Task: estimate the r²SCAN on HSE06 geometries result for Ca on Hf's site next to Nb on Hf's site in monoclinic HfO2 [P21/c] (charge -2, spin 1/2, about C1 symmetry, nucleus: Hf with 7 O at 2.05 to 2.24 Å, 3.41 Å from the atom with the most spin).
Answer: spin density integrated over the atom's Voronoi cell 0.007 electrons